WC predicts that In2NP (R3m) ((0001) in-plane biaxial strain of +2%) has an energy difference ΔE with respect to the unstrained lattice of 7.743 meV per atom and an average in-plane stress (σxx + σyy)/2 (tensile > 0) of 2.923 GPa. GFN1-xTB (tight binding) gives Sn7Si (P3m1) ((0001) in-plane biaxial strain of -0.75%) an energy difference ΔE with respect to the unstrained lattice of 1.388 meV per atom and an average in-plane stress (σxx + σyy)/2 (tensile > 0) of -0.811 GPa. DFT-PBE predicts that GeSi3 (P3m1) ((0001) in-plane biaxial strain of +1.2%) has an energy difference ΔE with respect to the unstrained lattice of 3.774 meV per atom and an average in-plane stress (σxx + σyy)/2 (tensile > 0) of 2.382 GPa. PET-OMat-S (machine-learned potential) predicts that CaCu3Ti4O12 (Im-3) (-0.75% biaxial strain in the (111) plane) has an energy difference ΔE with respect to the unstrained lattice of 1.268 meV per atom and an average in-plane stress (σxx + σyy)/2 (tensile > 0) of -2.654 GPa. DFT-PBEsol predicts that rutile tin dioxide (P42/mnm) ((110) in-plane biaxial strain of +1.2%) has an energy difference ΔE with respect to the unstrained lattice of 5.194 meV per atom and an average in-plane stress (σxx + σyy)/2 (tensile > 0) of 5.832 GPa. PET-OMat-S (machine-learned potential) gives BaSrZr2O6 (Pmm2) (uniaxial ε_[100] = -3%, ε⊥ = 0) an energy difference ΔE with respect to the unstrained lattice of 13.11 meV per atom and an axial stress under uniaxial loading (tensile positive) of -9.550 GPa. MACE-MPA-0 (machine-learned potential) predicts that InSn3 (Fm-3m) (+1.6% uniaxial strain along [111], other dimensions held) has an energy difference ΔE with respect to the unstrained lattice of 1.275 meV per atom and an axial stress under uniaxial loading (tensile positive) of 0.906 GPa. SevenNet-l3i5 (machine-learned potential) gives SrCaRu2O6 (I-42m) (uniaxial strain ∥ [100]: -3%) an energy difference ΔE with respect to the unstrained lattice of 4.641 meV per atom and an axial stress under uniaxial loading (tensile positive) of -4.063 GPa. DFT-PBE gives PbSnSe2 (R-3m) (uniaxial strain ∥ [11-20]: +1.2%) an energy difference ΔE with respect to the unstrained lattice of 0.663 meV per atom and an axial stress under uniaxial loading (tensile positive) of 0.668 GPa. GFN1-xTB (tight binding) gives a sheet of WS2 (+1% uniaxial strain in its plane, at right angles to a shortest lattice vector) an energy difference ΔE with respect to the unstrained lattice of 1.019 meV per atom and a uniaxial membrane stress (negative in compression) of 1.085 N/m. MACE-MPA-0 (machine-learned potential) gives stannite Cu2MnSnS4 (I-42m) (-0.75% uniaxial strain along [100]) an energy difference ΔE with respect to the unstrained lattice of 0.113 meV per atom and an axial stress under uniaxial loading (tensile positive) of -0.239 GPa. GFN1-xTB (tight binding) predicts that VN (P63/mmc) (+0.5% biaxial strain in the (0001) plane) has an energy difference ΔE with respect to the unstrained lattice of 0.524 meV per atom and an average in-plane stress (σxx + σyy)/2 (tensile > 0) of 1.168 GPa. rigid-ion Morse (force field) predicts that monoclinic zirconia (P21/c) ((100) in-plane biaxial strain of -0.8%) has an energy difference ΔE with respect to the unstrained lattice of 2.141 meV per atom and an average in-plane stress (σxx + σyy)/2 (tensile > 0) of -3.715 GPa. PBE+D3(BJ) predicts that TiF2Br2 (Cmmm) ((010) in-plane biaxial strain of -2%) has an energy difference ΔE with respect to the unstrained lattice of 11.29 meV per atom and an average in-plane stress (σxx + σyy)/2 (tensile > 0) of -3.455 GPa. PET-OMat-S (machine-learned potential) predicts that Zn7Se2Te5 (R3m) ((0001) in-plane biaxial strain of -1.6%) has an energy difference ΔE with respect to the unstrained lattice of 4.476 meV per atom and an average in-plane stress (σxx + σyy)/2 (tensile > 0) of -1.634 GPa. PBE+D3(BJ) gives NbPBr (P-6m2) (+1.5% biaxial strain in the (0001) plane) an energy difference ΔE with respect to the unstrained lattice of 2.362 meV per atom and an average in-plane stress (σxx + σyy)/2 (tensile > 0) of 1.492 GPa. PET-MAD-S 1.6 (machine-learned potential) predicts that Ge4Si3C (Cm) ((001) in-plane biaxial strain of -1.2%) has an energy difference ΔE with respect to the unstrained lattice of 2.999 meV per atom and an average in-plane stress (σxx + σyy)/2 (tensile > 0) of -2.207 GPa. DFT-PBE predicts that a two-dimensional (2D) nanosheet of GeSSe (uniaxially strained in-plane by -2.4%, normal to a shortest lattice vector) has an energy difference ΔE with respect to the unstrained lattice of 3.645 meV per atom and a uniaxial membrane stress (negative in compression) of -1.438 N/m. MACE-MPA-0 (machine-learned potential) gives rock-salt LaAs (Fm-3m) (-3% biaxial strain in the (001) plane) an energy difference ΔE with respect to the unstrained lattice of 29.54 meV per atom and an average in-plane stress (σxx + σyy)/2 (tensile > 0) of -5.681 GPa. DFT-PBE predicts that Li4AgCl5 (R-3m) (uniaxial ε_[11-20] = +2%, ε⊥ = 0) has an energy difference ΔE with respect to the unstrained lattice of 0.935 meV per atom and an axial stress under uniaxial loading (tensile positive) of 0.982 GPa. SevenNet-l3i5+D3(BJ) (machine-learned potential) gives Sn2S3Se (Pmc21) (uniaxial strain ∥ [010]: +1.2%) an energy difference ΔE with respect to the unstrained lattice of 0.943 meV per atom and an axial stress under uniaxial loading (tensile positive) of 1.030 GPa. PET-OMat-S (machine-learned potential) gives ZrTaCN (R3m) (+3% biaxial strain in the (0001) plane) an energy difference ΔE with respect to the unstrained lattice of 29.95 meV per atom and an average in-plane stress (σxx + σyy)/2 (tensile > 0) of 13.23 GPa. PET-OMAD-S (machine-learned potential) gives a two-dimensional (2D) nanosheet of antimony trisulfide (+1.6% uniaxial strain along the shortest lattice vector) an energy difference ΔE with respect to the unstrained lattice of 1.085 meV per atom and a uniaxial membrane stress (negative in compression) of 0.804 N/m. DFT-PBEsol predicts that KAlRu2O6 (Imm2) ((001)-plane biaxial strain: +1%, cell clamped out of plane) has an energy difference ΔE with respect to the unstrained lattice of 2.500 meV per atom and an average in-plane stress (σxx + σyy)/2 (tensile > 0) of 4.114 GPa.